{"formula": "orthorhombic perovskite samarium orthoferrite", "case": "on the r2SCAN+U structure", "xc": "B3LYP", "remark": "4f levels left out", "calculated minimum direct band gap [eV]": 3.53, "experiment": "optical gap 2.06 eV"}